an isolated F⁰–In⁰ atom pair (lowest-lying state found, measured from the free-atom dissociation limit) was studied in scalar-relativistic MP2 (remark: not checked against measurements), where its pair potential V(r) at r = 1.1 Å equals 42.22 eV, its pair potential V(r) at r = 1.2 Å equals 23.39 eV, its pair potential V(r) at r = 1.3 Å equals 11.45 eV, its pair potential V(r) at r = 1.4 Å equals 4.049 eV, its pair potential V(r) at r = 1.5 Å equals -0.448 eV and its pair potential V(r) at r = 1.6 Å equals -3.111 eV. an isolated P⁰–Co⁰ atom pair (lowest-lying state found, measured from the free-atom dissociation limit) was studied in scalar-relativistic r2SCAN (remark: not checked against measurements; r2SCAN's free Co atom has a configuration that isn't the lowest in CCSD(T)), where its pair potential V(r) at r = 1.4 Å equals 5.688 eV, its pair potential V(r) at r = 1.5 Å equals 2.297 eV, its pair potential V(r) at r = 1.6 Å equals 0.105 eV, its pair potential V(r) at r = 1.8 Å equals -2.111 eV and its pair potential V(r) at r = 2 Å equals -2.699 eV. Within scalar-relativistic r2SCAN, an isolated H⁰–Sn⁰ atom pair (lowest-lying state found, measured from the free-atom dissociation limit) (remark: not checked against measurements) is found to have a pair potential V(r) at r = 0.6 Å of 67.18 eV, a pair potential V(r) at r = 0.7 Å of 40.97 eV, a pair potential V(r) at r = 0.8 Å of 25.58 eV, a pair potential V(r) at r = 0.9 Å of 15.62 eV, a pair potential V(r) at r = 1 Å of 9.003 eV and a pair potential V(r) at r = 1.1 Å of 4.618 eV. an isolated pair of neutral Ni and Cu atoms (lowest electronic state found, relative to the separate atoms) was studied in scalar-relativistic r2SCAN (remark: not checked against measurements), where its pair potential V(r) at r = 0.25 Å equals 8545.8 eV, its pair potential V(r) at r = 0.3 Å equals 5534.1 eV, its pair potential V(r) at r = 0.35 Å equals 3791.0 eV, its pair potential V(r) at r = 0.4 Å equals 2574.4 eV, its pair potential V(r) at r = 0.45 Å equals 1758.9 eV and its pair potential V(r) at r = 0.5 Å equals 1232.4 eV. an isolated P⁰–Rb⁰ atom pair (lowest-lying state found, measured from the free-atom dissociation limit) was studied in scalar-relativistic MP2 (remark: not checked against measurements), where its pair potential V(r) at r = 0.2 Å equals 10372.0 eV, its pair potential V(r) at r = 0.25 Å equals 6390.5 eV, its pair potential V(r) at r = 0.3 Å equals 4158.6 eV, its pair potential V(r) at r = 0.35 Å equals 2854.8 eV, its pair potential V(r) at r = 0.4 Å equals 2054.7 eV and its pair potential V(r) at r = 0.45 Å equals 1526.1 eV. an isolated Mn⁰–As⁰ atom pair (lowest-lying state found, measured from the free-atom dissociation limit) was studied in scalar-relativistic r2SCAN (remark: not checked against measurements), where its pair potential V(r) at r = 2 Å equals -1.335 eV and its pair potential V(r) at r = 2.2 Å equals -1.789 eV. Within scalar-relativistic PBE0, an isolated Fe⁰–Cs⁰ atom pair (lowest-lying state found, measured from the free-atom dissociation limit) (remark: not checked against measurements) is found to have a pair potential V(r) at r = 1.3 Å of 42.00 eV, a pair potential V(r) at r = 1.4 Å of 27.33 eV, a pair potential V(r) at r = 1.5 Å of 17.86 eV, a pair potential V(r) at r = 1.6 Å of 11.74 eV, a pair potential V(r) at r = 1.8 Å of 5.291 eV and a pair potential V(r) at r = 2 Å of 2.274 eV. Within scalar-relativistic r2SCAN, an isolated Ne⁰–Mg⁰ atom pair (lowest-lying state found, measured from the free-atom dissociation limit) (remark: not checked against measurements) is found to have a pair potential V(r) at r = 0.1 Å of 9080.6 eV, a pair potential V(r) at r = 0.125 Å of 6377.9 eV, a pair potential V(r) at r = 0.15 Å of 4718.6 eV, a pair potential V(r) at r = 0.2 Å of 2850.9 eV, a pair potential V(r) at r = 0.25 Å of 1839.8 eV and a pair potential V(r) at r = 0.3 Å of 1225.7 eV. an isolated pair of neutral Fe and Pd atoms (lowest electronic state found, relative to the separate atoms) was studied in scalar-relativistic CCSD(T) (remark: not checked against measurements), where its pair potential V(r) at r = 0.7 Å equals 554.3 eV, its pair potential V(r) at r = 0.8 Å equals 317.5 eV, its pair potential V(r) at r = 0.9 Å equals 189.6 eV, its pair potential V(r) at r = 1 Å equals 116.2 eV, its pair potential V(r) at r = 1.1 Å equals 72.22 eV and its pair potential V(r) at r = 1.3 Å equals 28.25 eV. an isolated Co⁰–Pb⁰ atom pair (lowest-lying state found, measured from the free-atom dissociation limit) was studied in scalar-relativistic ωB97M-V (remark: not checked against measurements; lacks spin-orbit coupling, which matters here), where its pair potential V(r) at r = 1.6 Å equals 13.69 eV, its pair potential V(r) at r = 1.8 Å equals 4.539 eV, its pair potential V(r) at r = 2 Å equals 0.729 eV and its pair potential V(r) at r = 2.2 Å equals -0.734 eV. Within scalar-relativistic r2SCAN, an isolated pair of neutral I and Ta atoms (lowest electronic state found, relative to the separate atoms) (remark: not checked against measurements; lacks spin-orbit coupling, which matters here) is found to have a pair potential V(r) at r = 1.1 Å of 198.3 eV, a pair potential V(r) at r = 1.2 Å of 131.6 eV, a pair potential V(r) at r = 1.3 Å of 88.84 eV, a pair potential V(r) at r = 1.4 Å of 59.86 eV, a pair potential V(r) at r = 1.5 Å of 39.59 eV and a pair potential V(r) at r = 1.6 Å of 25.49 eV. an isolated Cu⁰–Nb⁰ atom pair (lowest-lying state found, measured from the free-atom dissociation limit) was studied in scalar-relativistic LDA (remark: not checked against measurements), where its pair potential V(r) at r = 2.2 Å equals -2.611 eV.